Computed values

compound  system  functional  remark  result  measured
Fm-3m Al(100) on Pmc21 InGaN2(100) [wurtzite (11-20)]  -  r2SCAN+rVV10 with HSE06 band edges  this method failed a lab check: a barrier's change between two metals on one substrate  electron barrier height -0.30 eV; hole barrier height 1.90 eV  -
Fm-3m InTe(111) on P63mc CdSe(0001)A  -  r2SCAN+rVV10 with HSE06 band edges  this method failed a lab check: a barrier's change between two metals on one substrate  electron barrier height 0.46 eV; hole barrier height 0.99 eV  -
Im-3m W(110) on P4/nmm LaOF(101)  -  r2SCAN+rVV10 with HSE06 band edges  this method failed a lab check: a barrier's change between two metals on one substrate  electron barrier height 3.11 eV; hole barrier height 3.28 eV  -
Be(0001) on K-ended KMgF3(001) (cubic perovskite structure)  -  r2SCAN+rVV10 with HSE06 band edges  -  electron barrier height 6.32 eV  -
film of CoSi on 4H-SiC(000-1)  -  r2SCAN with HSE06 band edges  this method failed its lab check  electron barrier height 1.30 eV; hole barrier height 1.84 eV  CoSi on SiC (α): Schottky barrier for electrons 1.05 eV (n-type, polycrystalline silicide contact)
Pbam Ti9Se2(010) on Pnma Zr3N4(100)  -  r2SCAN+rVV10 with HSE06 band edges  this method failed a lab check: a barrier's change between two metals on one substrate  electron barrier height 0.04 eV; hole barrier height 1.92 eV  -
Ir(111)/SiC(110) (zinc blende structure)  -  r2SCAN+rVV10 with HSE06 band edges  -  electron barrier height 0.81 eV  Ir on SiC (4H): Schottky barrier for electrons 1.46 eV (298 K, as-deposited contact, zero-bias apparent barrier, I-V)
film of Nb6C5 on Si(111)  -  r2SCAN with HSE06 band edges  this method failed its lab check  electron barrier height 0.44 eV; hole barrier height 0.68 eV  -
Pt(111)/ML HfS2 contact  -  r2SCAN+rVV10 with HSE06 band edges  the sheet didn't stay whole; this method failed a lab check: a barrier's change between two contacts, against spectra  electron barrier height 0.911 eV; hole barrier height 1.142 eV  -
film of CrSi on Si(110), with Ga segregation  -  r2SCAN with HSE06 band edges  this method failed its lab check  electron barrier height 0.56 eV; hole barrier height 0.56 eV  -
PtGe on AlGaN2(000-1)  -  r2SCAN with HSE06 band edges  this method failed its lab check  electron barrier height 1.99 eV; hole barrier height 2.20 eV  -
Ni(001)/Hf-terminated SrHfO3(101) (orthorhombic perovskite structure)  -  r2SCAN+rVV10 with HSE06 band edges  -  electron barrier height 2.29 eV  -
film of YIr2 on 4H-SiC(000-1)  -  r2SCAN with HSE06 band edges  this method failed its lab check  electron barrier height 1.25 eV; hole barrier height 1.89 eV  -
tetragonal Ti5Si4(101) deposited on cubic antiperovskite Ca3PN(110)  -  r2SCAN+rVV10 with HSE06 band edges  this method failed a lab check: a barrier's change between two metals on one substrate  electron barrier height 1.24 eV; hole barrier height 0.38 eV  -
film of Sn4As3 on 4H-SiC(0001)  -  r2SCAN with HSE06 band edges  this method failed its lab check  electron barrier height 1.35 eV; hole barrier height 1.78 eV  -
tetragonal Fe2B(001) deposited on X1-La2SiO5(100)  -  r2SCAN+rVV10 with HSE06 band edges  this method failed a lab check: a barrier's change between two metals on one substrate  electron barrier height 2.20 eV; hole barrier height 4.05 eV  -
film of Mg2La on AlGaN2(0001)  -  r2SCAN with HSE06 band edges  this method failed its lab check  electron barrier height 0.31 eV; hole barrier height 3.87 eV  -
P63/mmc Zr2InN(0001) on P-4m2 InGaAs2(112) [zincblende (110)]  -  r2SCAN+rVV10 with HSE06 band edges  this method failed a lab check: a barrier's change between two metals on one substrate  electron barrier height -0.31 eV; hole barrier height 0.87 eV  -
P substituting for Si at the Er3Si5(0001)/Si(111) interface  incorporated dose: 1.3x10^14 at/cm2  DFT-HSE06  a lone dopant may differ; an idealized interface; the same calculation in r2SCAN failed its lab check  n-type Schottky barrier height 0.18 eV; φB,p 0.97 eV  -
film of RhO2 on diamond(111)  -  r2SCAN with HSE06 band edges  this method failed its lab check  electron barrier height 4.33 eV; hole barrier height 0.97 eV  -
ScGa2 on Ge(001)  -  r2SCAN with HSE06 band edges  this method failed its lab check  electron barrier height 0.25 eV; hole barrier height 0.40 eV  -
film of W on GaN(0001)  -  r2SCAN with HSE06 band edges  this method failed its lab check  electron barrier height 0.40 eV; hole barrier height 2.75 eV  W on GaN: Schottky barrier for electrons 0.68 eV (298 K, recessed anode on AlGaN/GaN diode, metal contacts GaN channel sidewall, I-V)
Al(111) on La2SiO5(−101) (X1 oxyorthosilicate structure)  -  r2SCAN+rVV10 with HSE06 band edges  -  electron barrier height 2.04 eV  -
hexagonal TaB2(10-12) deposited on tetragonal BaTiO3(100)  -  r2SCAN+rVV10 with HSE06 band edges  this method failed a lab check: a barrier's change between two metals on one substrate  electron barrier height 0.15 eV; hole barrier height 3.14 eV  -